Simulation summary

* HfTi2VO8(001) slab in No. 71, 9.9 Å film: r2SCAN conduction band minimum below the vacuum level 5.70 eV